Simulation summary

With TASK, we obtain for α-titanium (remark: not checked against measurements; the lattice has imaginary phonons at 295 K in one or more functionals) a ballistic conductance per area (across the (0001) plane) of 0.639 ×10¹⁵ S/m², a ballistic conductance per area (across the (10-10) plane) of 0.587 ×10¹⁵ S/m², a ballistic conductance per area (across the (11-20) plane) of 0.599 ×10¹⁵ S/m², a ballistic conductance per area (across the (10-11) plane) of 0.601 ×10¹⁵ S/m² and a ballistic conductance per area (mean over all planes) of 0.609 ×10¹⁵ S/m².
With DFT-PBEsol, we obtain for ZnCu2Zr in Fm-3m (r2SCAN-relaxed structure) a ballistic conductance per area (across the (001) plane) of 0.476 ×10¹⁵ S/m², a ballistic conductance per area (across the (110) plane) of 0.497 ×10¹⁵ S/m² and a ballistic conductance per area (across the (111) plane) of 0.511 ×10¹⁵ S/m².
Calculations on 4H hexagonal metallic silver with DFT-r2SCAN (remark: not checked against measurements) yield a ballistic conductance per area (across the (0001) plane) of 0.851 ×10¹⁵ S/m², a ballistic conductance per area (across the (10-10) plane) of 0.856 ×10¹⁵ S/m², a ballistic conductance per area (across the (11-20) plane) of 0.911 ×10¹⁵ S/m², a ballistic conductance per area (across the (10-11) plane) of 0.859 ×10¹⁵ S/m² and a ballistic conductance per area (mean over all planes) of 0.872 ×10¹⁵ S/m².
With r2SCAN with spin–orbit coupling, we obtain for InNi2La2 in Pbam (r2SCAN cell and atomic positions, with b > a > c) a ballistic conductance per area (across the (111) plane) of 0.397 ×10¹⁵ S/m².
Calculations on PtBaAs in P213 (r2SCAN-relaxed structure) with LAK (remark: without dispersion, so weakly bound layers or chains may lie too far apart) yield a ballistic conductance per area (across the (001) plane) of 0.111 ×10¹⁵ S/m², a ballistic conductance per area (across the (110) plane) of 0.111 ×10¹⁵ S/m² and a ballistic conductance per area (across the (111) plane) of 0.112 ×10¹⁵ S/m².
With DFT-PBEsol, we obtain for PdZr in Cmcm (r2SCAN-relaxed structure, a < c < b) (remark: the lattice has imaginary phonons at 295 K in one or more functionals) a ballistic conductance per area (across the (001) plane) of 0.384 ×10¹⁵ S/m², a ballistic conductance per area (across the (100) plane) of 0.467 ×10¹⁵ S/m², a ballistic conductance per area (across the (010) plane) of 0.447 ×10¹⁵ S/m², a ballistic conductance per area (across the (110) plane) of 0.468 ×10¹⁵ S/m², a ballistic conductance per area (across the (101) plane) of 0.475 ×10¹⁵ S/m² and a ballistic conductance per area (across the (011) plane) of 0.394 ×10¹⁵ S/m².
With DFT-HSE06, we obtain for Lu2AlSi2 in Immm (r2SCAN structure, axes a < b < c) a ballistic conductance per area (across the (111) plane) of 0.500 ×10¹⁵ S/m².
Calculations on Sn2Au7Cs4 in R-3m (r2SCAN-relaxed structure) with DFT-PBEsol yield a ballistic conductance per area (across the (0001) plane) of 0.190 ×10¹⁵ S/m², a ballistic conductance per area (across the (10-10) plane) of 0.130 ×10¹⁵ S/m², a ballistic conductance per area (across the (11-20) plane) of 0.126 ×10¹⁵ S/m² and a ballistic conductance per area (across the (10-11) plane) of 0.134 ×10¹⁵ S/m².
With DFT-PBEsol, we obtain for L12 LaSn3 in Pm-3m (r2SCAN structure) a ballistic conductance per area (across the (001) plane) of 0.783 ×10¹⁵ S/m², a ballistic conductance per area (across the (110) plane) of 0.766 ×10¹⁵ S/m² and a ballistic conductance per area (across the (111) plane) of 0.763 ×10¹⁵ S/m².
With LAK, we obtain for PdBa2 in Pnma (r²SCAN meta-GGA geometry, axes labelled c, a, b from longest to shortest) a ballistic conductance per area (across the (001) plane) of 0.151 ×10¹⁵ S/m², a ballistic conductance per area (across the (100) plane) of 0.255 ×10¹⁵ S/m², a ballistic conductance per area (across the (010) plane) of 0.250 ×10¹⁵ S/m², a ballistic conductance per area (across the (110) plane) of 0.268 ×10¹⁵ S/m², a ballistic conductance per area (across the (101) plane) of 0.232 ×10¹⁵ S/m² and a ballistic conductance per area (across the (011) plane) of 0.232 ×10¹⁵ S/m².
Calculations on Pb6Rh3Ba in Cmcm (r2SCAN cell and atomic positions, with b > a > c) with r2SCAN with spin–orbit coupling yield a ballistic conductance per area (across the (001) plane) of 0.398 ×10¹⁵ S/m², a ballistic conductance per area (across the (100) plane) of 0.194 ×10¹⁵ S/m², a ballistic conductance per area (across the (010) plane) of 0.0978 ×10¹⁵ S/m², a ballistic conductance per area (across the (110) plane) of 0.190 ×10¹⁵ S/m², a ballistic conductance per area (across the (101) plane) of 0.362 ×10¹⁵ S/m² and a ballistic conductance per area (across the (011) plane) of 0.393 ×10¹⁵ S/m².
Calculations on IrNb in Pmma with TASK (remark: not checked against measurements; the lattice has imaginary phonons at 295 K in one or more functionals) yield a ballistic conductance per area (across the (111) plane) of 1.00 ×10¹⁵ S/m² and a ballistic conductance per area (mean over all planes) of 0.906 ×10¹⁵ S/m².
Calculations on TlMgLi2 in Fm-3m (r2SCAN-relaxed structure) with DFT-PBEsol yield a ballistic conductance per area (across the (001) plane) of 0.640 ×10¹⁵ S/m², a ballistic conductance per area (across the (110) plane) of 0.665 ×10¹⁵ S/m² and a ballistic conductance per area (across the (111) plane) of 0.681 ×10¹⁵ S/m².
Calculations on In3S4 in Fd-3m (r2SCAN-relaxed structure) with DFT-HSE06 yield a ballistic conductance per area (across the (001) plane) of 0.292 ×10¹⁵ S/m², a ballistic conductance per area (across the (110) plane) of 0.316 ×10¹⁵ S/m² and a ballistic conductance per area (across the (111) plane) of 0.326 ×10¹⁵ S/m².
With RPBE, we obtain for L21 SnCuRh2 (remark: not checked against measurements) a ballistic conductance per area (across the (001) plane) of 0.559 ×10¹⁵ S/m², a ballistic conductance per area (across the (110) plane) of 0.510 ×10¹⁵ S/m², a ballistic conductance per area (across the (111) plane) of 0.529 ×10¹⁵ S/m² and a ballistic conductance per area (mean over all planes) of 0.530 ×10¹⁵ S/m².
Calculations on Sr2Cu6P5 in I4/mmm (r2SCAN structure) with DFT-PBEsol yield a ballistic conductance per area (across the (001) plane) of 0.219 ×10¹⁵ S/m², a ballistic conductance per area (across the (100) plane) of 0.287 ×10¹⁵ S/m², a ballistic conductance per area (across the (110) plane) of 0.282 ×10¹⁵ S/m², a ballistic conductance per area (across the (101) plane) of 0.289 ×10¹⁵ S/m² and a ballistic conductance per area (across the (111) plane) of 0.283 ×10¹⁵ S/m².